With r2SCAN-L, we obtain for Ge_Mg in AlB2-type MgB2 (on 1 of 8 sublattice sites) an energy of substitution of 2.47 eV.